formula & space group & system & functional & result & lab value \\
\hline
Sr2CaS3 & P-3m1 & - & DD-RSH-CAM & theoretical min. direct gap 4.701 eV & - \\
SrLiBi & No. 187 & - & HSE06 & theoretical min. direct gap 0.938 eV & - \\
C54 RuAl2 & - & +1.5% uniaxial strain along [010], other dimensions held & HISS & theoretical min. direct gap 1.877 eV; strain energy 3.373 meV per atom; uniaxial stress σ (positive in tension) 5.243 GPa & - \\
AgInTe2 & No. 121 & -1% biaxial strain in the (110) plane & HSE06 & theoretical min. direct gap 1.709 eV & unstrained AgInTe2 (I-42d): smallest direct gap = 1.12 eV (300 K, absorption) \\
ordered In0.125Ga0.875Se0.75S0.25 & No. 156 & -1% uniaxial strain along [11-20] & HSE06+D3(BJ) & theoretical min. direct gap 1.861 eV; strain energy 0.721 meV per atom; uniaxial stress σ (positive in tension) -0.992 GPa & - \\
InGaBP3 & Cm & - & r²SCAN-L & theoretical min. direct gap 0.969 eV & - \\
K2RuZnC6N6 & No. 225 & - & revPBE0 & theoretical min. direct gap 6.297 eV & - \\
CuGaSiO4 & Imma & - & HSE12s & theoretical min. direct gap 1.591 eV & - \\